Formula  Symmetry  Method  Bulk elastic modulus [GPa]
La3Co4Si2B2Br  I-4m2  DFT (r2SCAN)  94
Bi4Nb10TcTeO36  P1  DFT (r2SCAN)  96
Co16Si15P  R3  DFT (r2SCAN)  245
W8Fe2Al  P4/nmm  DFT (r2SCAN)  259